According to r²SCAN + spin-orbit coupling, Cu3PO4 (space group I-42m) (remark: The undoped crystal's own electrons and holes change the coefficient by 10 μV/K or more up to 10²¹ per cm³ at 300 K, up to 10²¹ at 600 K and up to 10²¹ at 900 K, and the second set's often at heavier doping and lower temperature too. Those values, of which some even have their sign reversed, hang on the overlap, and on giving electrons and holes the same relaxation time. r2SCAN can close a real gap. HSE06 gives these bands a gap of 1.26 eV) has an intrinsic conductivity per unit relaxation time (σ/τ) at T = 300 K of 14 ×10¹⁸ per Ω m s, an intrinsic conductivity per unit relaxation time (σ/τ) at T = 600 K of 19 ×10¹⁸ per Ω m s and an intrinsic conductivity per unit relaxation time (σ/τ) at T = 900 K of 25 ×10¹⁸ per Ω m s.
According to r²SCAN + spin-orbit coupling, Sc4GeTe4 (space group C2/m) (remark: The undoped crystal's own electrons and holes change the coefficient by 10 μV/K or more up to 10²⁰ per cm³ at 300 K, up to 10²⁰ at 600 K and up to 10²⁰ at 900 K, and the second set's often at heavier doping and lower temperature too. Those values, of which some even have their sign reversed, hang on the overlap, and on giving electrons and holes the same relaxation time. r2SCAN can close a real gap. HSE06 gives these bands no gap) has a lowest principal conductivity over scattering time at 300 K without doping of 36 ×10¹⁸ per Ω m s, a lowest principal conductivity over scattering time at 600 K without doping of 37 ×10¹⁸ per Ω m s and a lowest principal conductivity over scattering time at 900 K without doping of 39 ×10¹⁸ per Ω m s.
According to HSE06 + spin-orbit coupling, In2SiS3 (space group P-1) has an intrinsic σ/τ along the most conductive axis at 600 K of 0.00070 ×10¹⁸ per Ω m s, an intrinsic σ/τ along the most conductive axis at 900 K of 0.032 ×10¹⁸ per Ω m s, a second-highest principal conductivity over scattering time at 600 K without doping of 0.00041 ×10¹⁸ per Ω m s, a second-highest principal conductivity over scattering time at 900 K without doping of 0.018 ×10¹⁸ per Ω m s, a lowest principal conductivity over scattering time at 600 K without doping of 8.1e-05 ×10¹⁸ per Ω m s and a lowest principal conductivity over scattering time at 900 K without doping of 0.0041 ×10¹⁸ per Ω m s.
According to r²SCAN + spin-orbit coupling, Ba2ZrS4 (barium zirconium sulfide) (space group I4/mmm) (remark: The undoped crystal's own electrons and holes change the coefficient by 10 μV/K or more up to 10¹⁹ per cm³ at 900 K, and the second set's often at heavier doping and lower temperature too. Those values, of which some even have their sign reversed, hang on the gap, and on giving electrons and holes the same relaxation time. r2SCAN usually makes a gap too narrow. HSE06 gives these bands a gap of 1.35 eV) has an intrinsic conductivity per unit relaxation time (σ/τ) at T = 600 K of 0.0023 ×10¹⁸ per Ω m s and an intrinsic conductivity per unit relaxation time (σ/τ) at T = 900 K of 0.075 ×10¹⁸ per Ω m s.